When Ge on C's site next to interstitial H in C (Fd-3m) (net spin 0 μB at charge +1 and 1 μB at charge 0) is calculated with DFT-HSE06 (remark: it has rearranged away from the named sites; the pair isn't bound at some charges; such energies were too low in their lab check), the vertical luminescence energy for conduction-band electron capture, initial defect charge +1 is 3.23 eV, the E$_{opt}$ (vertical), electron photoionization to the conduction band from charge 0 is 4.06 eV, the vertical emission energy for radiative hole capture at charge state 0 is 1.24 eV and the vertical valence-band-to-defect transition energy, initial charge +1 is 2.06 eV.
We ran vdW-DF2 on H2O2 adsorbed on bare Ta(110) (coverage 0.81 per nm², reacted: split into 2 × OH (on Ta), 1 O-O bond opened) and found that its shortest interfacial O-Ta bond, adsorbate O to substrate Ta is 2.26 Å.
When an O atom (bonded to O, and to Hf of the surface; accepting an H bond from N) of intact adsorbed O3 on aminated monoclinic HfO2(001), with 3.8 bridging NH2 and 3.8 bridging OH per nm² (coverage 0.95 per nm²) is calculated with HSE06 ΔSCF on r2SCAN+rVV10 geometries (remark: not checked against measurements; the surface is metastable, as it has a lower form; at best metastable, as a reacted form is lower; a bond of the surface opens), the O 1s binding energy minus that of O bonded to O in gaseous O$_{3}$ is -5.89 eV.
When the reaction Fe(hfac)* + 2 F* → Fe vacancy + FeF2(hfac)(g) at a top Fe atom (originally bonded to 5 F) on fivefold site of FeF$_{3}$(01$\bar{1}$2) (surface unit cell of 1.33 nm²) is calculated with HSE06-D3(BJ)//r2SCAN+rVV10 (remark: not checked against measurements), the energy to desorb the etch product is 3.99 eV.
We ran LAK on r2SCAN geometries on a Ga atom (bonded to 5 O at 1.90 to 2.01 Å) in In-Ga-O in the amorphous phase (In:Ga at. ratio 1:2) (pristine structure from quench run 4) (remark: such values missed their lab check; a learned potential made the glass) and found that its ⁷¹Ga quadrupole coupling constant (C_Q) is 18.9 MHz.
When the CH$_{3}$CH(CH$_{3}$)OH* → CH$_{3}$CH(CH$_{3}$)O* + H* step on the (0001) facet of Ru precovered with 1.3 DMPD per nm² (1.59 nm² cell, dmpd: 2,4-dimethylpentadienyl) is calculated with rev-vdW-DF2 (remark: this method missed its lab check on clean surfaces' barriers; the clean surface's cell may differ in width), the transition-state energy relative to that on the clean surface, both referenced to the gas phase is 0.02 eV.
We ran RPBE at r2SCAN's lattice on the nitrogen–yttrium complex (N$_\text{O}$–Y$_\text{Hf}$) in HfZrO$_{4}$ (Pc) (polar orthorhombic phase, alternating Hf and Zr (001) planes, +2 charge state, 3-fold coordinated O site, C1 symmetry) and found that its mean separation of the defect's nitrogen atom from 2 neighbouring oxygen atoms is 1.475 Å.
We ran r2SCAN+rVV10//rev-vdW-DF2 on the reaction Si2H6* + F* → SiH3SiH2* + HF* on Si-terminated PtSi(011) (axes b < a < c) precovered with 5.1 F per nm² (1.58 nm² cell) (remark: the same calculation in rev-vdW-DF2 missed its lab check on clean surfaces' barriers; the surface itself rearranges; only an estimate, as no saddle converged) and found that its reverse barrier height, E$_{b}$,rev, from products at infinite separation on the surface is 1.22 eV.
When the reaction Ti(N(CH3)2)4(g) + 3 AlH3(N(CH3)3)(g) → Al3Ti(s) + 3 N(CH3)3(g) + 4 CH3NCH2(g) + 13/2 H2(g) is calculated with ωB97M(2) with measured sublimation enthalpies and rev-vdW-DF2's formation energy of the solid (remark: the same calculation in ωB97M-V missed its lab check), the reaction enthalpy at 298 K is 4.70 eV.
We ran binary-encounter-Bethe (BEB) theory on G0W0 levels//ωB97X-D3(BJ) on gaseous TiCl3Br (name: bromotrichlorotitanium) (remark: not checked against measurements) and found that its total electron-impact ionization cross section at the peak is 17.3 Å² and its incident electron energy at maximum ionization cross section is 68 eV.
When the reactant complex of the gas-phase protolysis AlH(CH3)2 + H2O2 → AlH(CH3)(OOH) + CH4 (singlet) is calculated with ωB97X-D3(BJ), the distance between the Al and C atoms whose bond is broken in the reaction is 1.96 Å, the MBO(Al–C) for the bond broken during the reaction is 1.05, the distance between the H and O atoms whose bond is broken in the reaction is 0.97 Å, the MBO(H–O) for the bond broken during the reaction is 0.94, the distance between the Al and O atoms that become bonded in the reaction is 2.05 Å and the Mayer bond index of the Al-O bond that the reaction creates is 0.45.
We ran LAK on r2SCAN geometries on an O atom (bonded to 2 In and 2 Zn; 2.79 Å from the defect) at interstitial H (charge -1; as H on metal; nearest metals Zn at 1.6 Å, Zn at 1.8 Å, Zn at 3.0 Å, Zn at 3.6 Å and Ga at 3.7 Å) in amorphous In-Ga-Zn oxide (In:Ga:Zn = 3:1:2) (remark: such values missed their lab check; a learned potential made the glass; usually not the lowest form at this charge; includes a lasting rearrangement of the glass; the sign means little, as η is near 1) and found that its NQCC C_Q for ¹⁷O is -1.31 MHz.
When the bound vacancy–nitrogen pair in cubic Au (Fm$\bar{3}$m) (exposed to NH$_{3}$ and H$_{2}$ at 1 bar each, equilibrium vacancy population, compound formation suppressed) is calculated with r2SCAN+rVV10 on rescaled r2SCAN geometries (remark: not checked against measurements), the base-10 logarithm of the solid solubility of nitrogen at 100 °C in atoms per matrix atom is -62.8, the base-10 logarithm of the solid solubility of nitrogen at 400 °C in atoms per matrix atom is -33.7 and the base-10 logarithm of the solid solubility of nitrogen at 800 °C in atoms per matrix atom is -20.0.
We ran r2SCAN+rVV10 on r2SCAN geometries on a single Bi impurity in porous organosilicate glass (SiCOH) with methyl groups numbering two-thirds of the Si atoms (charge q = 0, average of all cells) (remark: not checked against measurements; the glass is a bond-switching model) and found that its barrier for 10 Å migration out of its deepest site is 0.16 eV.
We ran a mean-field microkinetic model on r2SCAN+rVV10//rev-vdW-DF2 (worse than guessing on published processes) on thermal ALD of MoSi2 on Si-terminated hexagonal MoSi2(10-11) from Mo(C6H6)2, then Si2H6 (doses: 10 Pa for 2 s then 100 Pa for 10 s, with 5 s purges) (remark: this model missed its lab check; the model has no sink for the precursor's carbon, so any that stays limits growth; no growth of MoSi2, with solid SiC favoured; that may be false, as this functional puts deposition too far uphill; the lack of growth may be false, as a ligand can't leave in the model) and found that its net areal density of Mo atoms added per cycle at 200 °C is 0.00 atoms/nm², its net areal density of Si atoms added per cycle at 200 °C is 0.00 atoms/nm², its net areal density of Mo atoms added per cycle at 300 °C is 0.00 atoms/nm² and its net areal density of Si atoms added per cycle at 300 °C is 0.0089 atoms/nm².
When a single W adatom on Cu(111) with Ni in a quarter of its top layer is calculated with transition-state theory on PBEsol with r2SCAN+rVV10's prefactor (remark: not checked against measurements; the added element's arrangement is assumed; the prefactor is assumed, and may be tenfold off), the exchange rate per path with a surface atom at 25 °C is 4.3e-05 s⁻¹, the exchange rate per path with a surface atom at 100 °C is 0.093 s⁻¹, the exchange rate per path with a surface atom at 250 °C is 590 s⁻¹ and the exchange rate per path with a surface atom at 400 °C is 76000 s⁻¹.
We ran DFT-HSE06 on Sn on Mg's site in MgO (Fm-3m) (charge +1, spin 1/2, about Oh symmetry, nucleus: Mg with 6 O at 2.06 to 2.11 Å, 4.25 Å from the atom with the most spin, mean of 6 alike) (remark: this charge is never the stable one; the isotropic part lacks core polarization) and found that its A$_{iso}$(²⁵Mg) is -5.44 MHz and its ²⁵Mg axial hyperfine parameter b (A∥ = a + 2b) is -0.35 MHz.
When a Ga atom (bonded to 5 O; 2.87 Å from the defect) at interstitial H (charge -1; as a hydroxyl; nearest metals Ga at 2.4 Å, In at 2.6 Å, Ga at 2.7 Å, Ga at 2.9 Å and Ga at 2.9 Å) in amorphous In-Ga oxide (In:Ga = 1:5) is calculated with DFT-r2SCAN (remark: such values missed their lab check; a learned potential made the glass; metals trap two of the electrons, and in HSE06 such forms are almost never as stable as charge +1), the ⁷¹Ga quadrupole coupling constant (C_Q) is 13.5 MHz and the quadrupolar asymmetry parameter η$_{Q}$ is 0.34.
We ran HSE06-D3(BJ)//r2SCAN+rVV10 on the reaction O-Ta(OEt)4* + H2O → O-Ta(OH)(OEt)3* + EtOH (co-reactant's ligand exchange; following O-H* + Ta(OEt)5 → O-Ta(OEt)4* + EtOH; the grafted Ta is bonded to one O and one OH of the surface) on α-cristobalite SiO$_{2}$(101) at a hydroxyl coverage of 4.9 nm⁻² (one OH per silanol Si) (1.63 nm² surface cell) and found that its lowest unoccupied orbital energy of the slab on the vacuum scale after the step, once any gaseous product has left is -1.19 eV.
When the gas-phase dissociative ionization e⁻ + NiCl2(tmeda) → NiCl2⁺ + tmeda + 2 e⁻ (tmeda: tetramethylethylenediamine) is calculated with PBE0-D3(BJ)//ωB97X-D3(BJ) (remark: not checked against measurements; a ground state's spin is unsure), the thermodynamic threshold energy at 0 K is 13.59 eV.
We ran LAK with a full core hole on r2SCAN geometries on a random O atom in In-Ga-O in the amorphous phase (In:Ga at. ratio 3:1) (pristine structure) (remark: such values missed their lab check; a learned potential made the glass) and found that its centre of gravity of the oxygen K-edge X-ray absorption from 528 to 548 eV, with 1 eV broadening and the energy scale set by the measured ZnO peak, largest of 64 site values is 538.91 eV, its 1σ(E$_{centroid}$) for O K-edge XAS over 64 sites is 0.25 eV, its spectral centroid E$_{c}$ of the O K-edge absorption over 528–548 eV at 1 eV broadening, calibrated using the measured ZnO peak and averaged over the 12 sites with 2 In + 1 Ga coordination is 538.39 eV, its spectral centroid E$_{c}$ of the O K-edge absorption over 528–548 eV at 1 eV broadening, calibrated using the measured ZnO peak and averaged over the 6 sites with 2 In + 2 Ga coordination is 538.48 eV, its O K-edge NEXAFS centroid position (528 to 548 eV, broadened by 1 eV, energy axis calibrated on the experimental ZnO peak, mean of the 11 absorbing sites with a first coordination shell of 3 In) is 538.21 eV and its spectral centroid E$_{c}$ of the O K-edge absorption over 528–548 eV at 1 eV broadening, calibrated using the measured ZnO peak and averaged over the 16 sites with 3 In + 1 Ga coordination is 538.38 eV.
We ran LC-ωPBE-D3(BJ)/SMD//B3LYP-D4 on the aqueous reaction in which the ClO⁻ anion oxidizes the germanium–silicon bond of the SiGe model cluster GeH$_{2}$(OH)-SiH$_{3}$ (extra explicit H2O: 3, etchant: 1 mol/L, reaction type: multistep oxidation) (remark: this method missed its lab check) and found that its free energy of the pre-reaction complex with respect to the isolated reactants at 25 °C is 24.7 kJ mol⁻¹, its ΔG$_{IM}$ relative to the sum of the isolated reactants (adduct intermediate, T = 25 °C) is 40.0 kJ mol⁻¹, its ΔG(TS2) relative to separated reactants at 25 °C, Si–O forms, Ge–Si breaks and O–Cl breaks is 52.6 kJ mol⁻¹ and its G$_{rel}$ of the product complex (25 °C, reference: infinitely separated reactants) is -403.7 kJ mol⁻¹.
When a Ga atom (bonded to 4 O; 3.69 Å from the defect) at an O vacancy holding two H (charge +2; as one H on metal and a hydroxyl; the missing O was bonded to 4 In; nearest metals In at 2.1 Å, In at 2.5 Å, In at 2.6 Å, In at 3.1 Å and In at 3.7 Å) in a-In–Ga–Zn–O with cation ratio In:Ga:Zn = 3:1:1 is calculated with DFT-r2SCAN (remark: not checked against measurements; a learned potential made the glass; without the cell's charged background, about 0.2 eV higher per unit of positive charge; with the core hole its sign may differ), the initial-state Ga 1s core-level binding energy shift relative to the Ga average in the defect-free film is 0.43 eV and the initial-state ΔBE(Ga 1s) vs. the same atom without the defect is 0.06 eV.
When the lanthanum–lanthanum complex (La$_\text{Al}$–La$_\text{Al}$) in alpha-Al$_{2}$O$_{3}$ (charge -1, spin 1/2, about C1 symmetry, nucleus: Al with 6 O at 1.81 to 1.99 Å, 3.86 Å from the atom with the most spin) is calculated with DFT-HSE06 (remark: the isotropic part lacks core polarization), the ²⁷Al principal hyperfine constant A$_{ii}$ (smallest in magnitude) is 52.9 MHz, the ²⁷Al principal hyperfine constant A$_{ii}$ (middle in magnitude) is 53.0 MHz and the largest-magnitude principal value of the ²⁷Al hyperfine tensor is 57.7 MHz.